Calculated properties

[harmonic transition-state theory on optB88-vdW//rev-vdW-DF2] SiBr3Cl(ads) → SiBr3(ads) + Cl(ads) on tetragonal MoSi2(110) (Mo/Si termination) (remark: the same calculation in rev-vdW-DF2 missed its lab check on barriers; the barrier may be too low, as DFT didn't follow the whole path): log10 of the forward rate coefficient in s⁻¹ at 200 °C = 8.2, log10 of the forward rate coefficient in s⁻¹ at 300 °C = 9.0, log10 of the forward rate coefficient in s⁻¹ at 400 °C = 9.5, log10 of the reverse rate constant in s⁻¹ at 300 °C, per site at unit coverages = 4.9, log10 of the reactive sticking coefficient at 300 °C = 0.0
[DD-RSH-CAM] ordered Mg0.5Zn0.5Se (#115), O on the Se site, ordered alloy: dNN(O–Se) at q = +2 = 1.80 Å, O off-site displacement, q = +2 = 1.23 Å, dNN(O–Mg) at q = 0 = 2.02 Å, O off-site displacement, q = 0 = 0.04 Å
[PBEsol] a single Rh adatom on monolayer 1T-PtS2 (remark: the same calculation in r2SCAN+rVV10 missed its lab check on metal adatoms): E_ads (vs. isolated atom, negative = bound) = -3.892 eV
[r2SCAN+rVV10] amorphous Si3N4 with 4.3 F and 4.3 NH per nm², etch step (*N)2(*NH)SiF + HCl(g) → (*N)(*NH)SiClF + *NH (HCl breaking the Si-N back bond (to *N)), at the Si that starts bonded to F at 1.59, N at 1.69, N at 1.80 and N at 1.84 Å, whose 1.80 Å bond breaks, 1.16 nm² cell (remark: one patch of a glass that a learned potential made; one site of one small amorphous model; the surface is metastable, as it has a lower form): Hirshfeld charge of the reacting Si in the TS = 0.55 e, Hirshfeld charge of the reacting Cl in the TS = -0.28 e, Hirshfeld charge of the reacting H in the TS = 0.07 e
[r2SCAN-D4//ωB97X-D3(BJ)] gas-phase dissociative electron attachment e⁻ + MoCl5(OSiMe3) → MoCl4(OSiMe3) + Cl⁻ (remark: not checked against measurements): thermodynamic energy threshold E_thr at 0 K = -1.82 eV
[PBEsol on r2SCAN geometries] molybdenum monophosphide (#187), Rh_i diffusion (remark: not checked against measurements): activation energy for migration in the [001] direction = 1.86 eV, barrier to long-range 3D migration = 2.40 eV, formation energy of the highest transition state for Rh migration, referenced to bulk Rh = 6.49 eV
[LAK on r2SCAN geometries] amorphous In-Ga-Zn oxide (In:Ga:Zn = 3:1:1), O atom (bonded to 3 In and 1 Ga; 2.84 Å from the defect) at an O vacancy holding two H (charge +2; as one H on metal and a hydroxyl; the missing O was bonded to 4 In; nearest metals In at 2.1 Å, In at 2.5 Å, In at 2.6 Å, In at 3.1 Å and In at 3.7 Å) (remark: such values missed their lab check; a learned potential made the glass; the sign means little, as η is near 1): oxygen-17 quadrupolar coupling C_Q = -3.21 MHz
[PBEsol on r2SCAN geometries] NbSi2 (P6222), Pd on Nb's site (remark: not checked against measurements): heat of solution of palladium (references: bulk Pd and bulk Nb) = 1.79 eV
[LAK on r2SCAN geometries] amorphous In-Ga oxide (In:Ga = 1:5), O atom (bonded to 1 In and 2 Ga; 2.65 Å from the defect) (the lower in coupling of 2 such) at interstitial H (charge -1; as H on metal; nearest metals Ga at 1.6 Å, In at 2.0 Å, In at 3.3 Å, Ga at 3.4 Å and Ga at 3.5 Å) (remark: such values missed their lab check; a learned potential made the glass; usually not the lowest form at this charge; the sign means little, as η is near 1): oxygen-17 quadrupolar coupling C_Q = -4.09 MHz
[r2SCAN on HSE06 geometries] theta-Al2O3 (C2/m), Hf on Al's site next to a vacancy of Al, charge -1, spin 1/2, on the Al site with 4 O at a mean 1.77 Å and the Al site with 6 O at a mean 1.93 Å, about Cs symmetry, nucleus: Hf with 6 O at 1.98 to 2.17 Å, part of the defect, 6.58 Å from the atom with the most spin: atomic spin population (Voronoi partitioning) = 0.000 electrons
[r2SCAN ΔSCF] amorphous In-Ga-Zn oxide (In:Ga:Zn = 1:3:6), O atom (neighbours Zn at 1.92 Å (which has 4 O), Ga at 1.94 Å (5 O), Zn at 1.96 Å (4 O), Zn at 2.09 Å (4 O)), defect-free, quenched sample 7 (remark: not checked against measurements; a learned potential made the glass): O 1s binding energy relative to the average for oxygen in the defect-free film = -0.54 eV
[HSE06//r2SCAN+rVV10] H-terminated 4H-SiC(000-1) (one H per top C atom) after adsorption of 4.1 HF per nm², 0.98 nm² supercell (remark: a rebuilt layer, which a real surface needn't reach; on the hexagonally stacked one of this polytype's two terraces; r2SCAN+rVV10 missed its lab check on level shifts): change in vacuum level on surface modification, aligned to the potential in the slab interior = 1.33 eV
[r2SCAN+rVV10] amorphous SiO2 with 4.1 F per nm², etch step (*O)3SiF + H(g) → (*O)2SiHF + *O• (H• breaking the Si-O back bond, from the Si side), at a site where one Si atom starts bonded to F at 1.56, O at 1.61, O at 1.62, O at 1.63 Å, 1.45 nm² cell (remark: one patch of a glass that a learned potential made; one site of one small amorphous model; the surface is metastable, as it has a lower form): new Si–H bond length in the product = 1.46 Å
[TASK] V_As near the Al0.25Ga0.75As/GaAs(001) interface, with the Al0.25Ga0.75As pseudomorphic, 5.0 angstroms inside the Al0.25Ga0.75As from interface 1, at a site with 1 Al and 3 Ga bonds (remark: one site in one model; the same calculation in HSE06 missed its lab check): U_eff = E(q+1) + E(q−1) − 2E(q) at q = +2 = -0.42 eV
[r2SCAN on r2SCAN+rVV10 geometries] bare NiAl(110), W atom (bonded to O and 4 Cl, and to Ni of the surface) of intact adsorbed WOCl4, coverage 1.08 per nm² (remark: partly dissociated, with a bond stretched by over 18%): Bader atomic charge q(W) in the electronic ground state = 1.99 e, W Bader charge (core-hole state, incl. hole charge) = 1.55 e, screening electrons gained by the adsorbate with the core hole (Bader count, which overstates charge transfer) = 1.17
[r2SCAN on r2SCAN+rVV10 geometries] hydroxylated cubic bixbyite In2O3(111) (3.4 bridging OH/nm²), surface In atom (bonded to 5 O, and to O of the adsorbate; 1.3 Å below the adsorbate-free surface's top heavy atom; one of 3 alike) beside the adsorbed product of the step OH* + H2O2 → OOH* + H2O, coverage 0.56 × 10¹⁴ cm⁻² (remark: the product may have lower forms): Bader atomic charge q(In) in the electronic ground state = 1.94 e, In Bader charge (core-hole state, incl. hole charge) = 2.37 e, initial-state ΔBE(In 3d5/2) range across like atoms (max − min) = 0.12 eV
[rev-vdW-DF2] (CH3)3CNH2* on Rh(111) bearing 2.5 pre-adsorbed N,N′-dimethylacetamidinate (Me-amd) ligands per nm², 1.57 nm² cell, Me-amd: N,N'-dimethylacetamidinate: net atoms-in-molecules (AIM) charge of the adsorbate = 0.13 e, work function shift upon adsorption = -0.16 eV, highest harmonic vibrational frequency of the adsorbate = 3331 cm-1
[r2SCAN+rVV10 on rev-vdW-DF2 geometries] Ge(111), with one H on each top Ge atom, ordered monolayer of the alkene C8H8 (Ge-H* + R-CH=CH2 → Ge-CH2CH2R*, R = phenyl), 3.61 molecules per nm², 2 per cell (remark: not checked against measurements): energy change per molecule on reaction of the gas with the uncoated surface (negative if energy is released) = -1.65 eV
[r2SCAN on HSE06 geometries] monoclinic HfO2 (P21/c), S on O's site next to W on Hf's site, charge 0, spin 1, on the O site with 3 Hf at a mean 2.08 Å, about C1 symmetry, nucleus: Hf with 7 O at 2.04 to 2.23 Å, 3.49 Å from the atom with the most spin: atomic spin population (Voronoi partitioning) = 0.004 electrons
[optB86b-vdW on r2SCAN geometries] ScAl (#221), Ir diffusion by exchange with a vacancy, replacing aluminum, with an aluminum-site vacancy as its partner (remark: not checked against measurements): solute–vacancy binding energy (positive = attractive) = 0.30 eV
[PBEsol on r2SCAN+rVV10 geometries] rutile TiO2 with 3 Ti replaced by V and 1 by Li in a supercell of 16 formula units, lowest in energy of the arrangements tried, relaxed to σij = 0, P1 space group, indexed on the ideal rutile cell with a ≤ b (remark: this method missed its lab check): optical dielectric constant ε_opt (E ∥ a) = 7.14, ε^∞_bb = 7.14, high-frequency dielectric constant along c = 8.24
[RPBE//r2SCAN+rVV10] clean Re(0001), reaction NH3 → NH2* + H* (dissociative adsorption), 1.05 nm² supercell (remark: r2SCAN+rVV10 missed its lab check on barriers): barrier height referenced to the adsorbed state = 1.28 eV, transition-state energy relative to the separated reactants = 0.67 eV, reverse barrier height Eb,rev = 1.36 eV
[binary-encounter-Bethe (BEB) theory on G0W0 levels//ωB97X-D3(BJ)] gaseous AsMe2(NEt2), name: (diethylamino)dimethylarsine (remark: not checked against measurements): Maxwellian EII rate coefficient at kT_e = 2 eV = 8.8e-16 m³/s, Maxwellian EII rate coefficient at kT_e = 3 eV = 6.2e-15 m³/s, Maxwellian EII rate coefficient at kT_e = 5 eV = 3.7e-14 m³/s, Maxwellian EII rate coefficient at kT_e = 10 eV = 1.8e-13 m³/s
[HSE06] SiO2 film on Si3N4, added Se atom (bonded to 2 Si at 2.19 to 2.23 Å with an angle of 98°; 5.6 Å into the amorphous Si3N4 from the interface) at an N dangling bond (backed by two Si) with Se in place of the N (charge 0; 5.6 Å into the amorphous Si3N4 from the interface) in a stack (remark: one small model of the interface): IAO partial charge on Se in the ground state = -0.24 e
[r2SCAN+rVV10//rev-vdW-DF2] the reaction MoOBr* → MoBr* + O* on Si-terminated Mo3Si(110) precovered with 8.9 O per nm², 1.35 nm² cell (remark: the same calculation in rev-vdW-DF2 missed its lab check on clean surfaces' barriers; the surface itself rearranges; the layer rearranges into a lower form than its reference; the layer has a lower arrangement that the search missed; the layer rearranges into a higher form than its reference, and a lower one may exist): reverse Ea relative to isolated adsorbed products = 0.62 eV
[RPBE on rescaled r2SCAN geometries] hafnium mononitride (#225), substrate-free layer, 0.65 nm thick, parallel to the (111) plane, 5 atomic layers thick, Hf-terminated top and bottom, current in the [1-21] direction at 300 K (remark: not checked against measurements; very sensitive to the Fermi level): ballistic electrical conductance per unit width with a rigid -0.2 eV shift of the Fermi level = 10.2 G₀/nm, ballistic electrical conductance per unit width with a rigid -0.1 eV shift of the Fermi level = 8.42 G₀/nm, ballistic electrical conductance per unit width with a rigid +0.1 eV shift of the Fermi level = 4.10 G₀/nm, ballistic electrical conductance per unit width with a rigid +0.2 eV shift of the Fermi level = 4.20 G₀/nm
[r2SCAN] niobium monophosphide (#109), substrate-free layer, 1.75 nm thick, parallel to the (112) plane, 16-atomic-layer slab, asymmetrically terminated, topmost layer Nb (remark: magnetic here, unlike the bulk, perhaps spuriously): geometry-optimised interlayer separation (layers 1 and 2 from the top) = 0.017 Å, geometry-optimised interlayer separation (layers 2 and 3 from the top) = 1.954 Å, geometry-optimised interlayer separation (layers 3 and 4 from the top) = 0.435 Å
[HSE06 on r2SCAN geometries] gallium(III) phosphide (#216), Ga-site As at the 30° P-core Shockley partial, Burgers vector 1/6⟨112⟩, line along ⟨110⟩, glide plane (111), core structure: glide set, with its core atoms paired along the line, one defect per 15.4 Å of line (remark: the same calculation in r2SCAN missed its lab check in Si): segregation energy to the dislocation with EF at VBM + 0.36 eV, sign chosen so that positive means attraction = 0.03 eV, segregation energy to the dislocation with EF at VBM + 1.34 eV, sign chosen so that positive means attraction = 1.30 eV
[HSE06] carbon (#227), substitutional Cr atom, minimum-energy configuration at every charge state: formation energy change ΔE_form of the defect in charge state 0 for a -1.5% hydrostatic change in cell volume = 437 meV, formation energy change ΔE_form of the defect in charge state 0 for a +1.5% hydrostatic change in cell volume = -428 meV, strain-induced change in formation energy of the defect in charge state 0, most favourable orientation, (001) biaxial strain of -2% = 1007 meV, strain-induced change in formation energy of the defect in charge state 0, most favourable orientation, (001) biaxial strain of +2% = -1016 meV, strain-induced shift in formation energy for the lowest-energy defect orientation, uniaxial stress along [110], -1% strain, q = 0 = 246 meV, strain-induced shift in formation energy for the lowest-energy defect orientation, uniaxial stress along [110], +1% strain, q = 0 = -255 meV
[RPBE//rev-vdW-DF2] the reaction SiH2I2* → SiH2I* + I* on Si-terminated PtSi(011) (axes b < a < c) precovered with 6.3 I per nm², 1.58 nm² cell (remark: not checked against measurements; the surface itself rearranges): reaction energy for separately adsorbed reactants and products = 2.29 eV
[LAK on r2SCAN geometries] AlAs (space group F-43m) doped with 6.8×10²⁰ cm⁻³ Te occupying 3.12% of the As sublattice, neutral dopants in a periodic supercell, undoped r2SCAN lattice parameters, without SOC (remark: not checked against measurements): EF relative to the CB edge (undoped host, rigid bands, equal number of added electrons) = 0.301 eV, Fermi-level DOS of the undoped crystal in the rigid-band approximation (RBA) at the same electron density n = 3.9e+21 per eV per cm³
[r2SCAN] hexagonal gallium(III) nitride, defect pair of Mn on the Ga site and an interstitial Be atom, charge +2, Cs symmetry, local vibrational mode: the 5th highest of 7, in a phonon gap: KE(defect Be)/KE(mode) = 0.42, fractional contribution to the mode's kinetic energy from the larger contributor of 2 nitrogen atoms 1.68 Å from the defect's beryllium = 0.14, kinetic energy distribution (KED) fraction for the more weakly contributing of 2 N atoms located 1.68 Å from the defect Be = 0.12, modal KE fraction (N neighbour, 1.64 Å from defect Be) = 0.06, squared amplitude of the normalized mass-weighted eigenvector on a Ga atom 2.25 Å from the defect Be = 0.04, mode KE fraction on one Ga at 2.27 Å from defect Be (higher of 2 values) = 0.03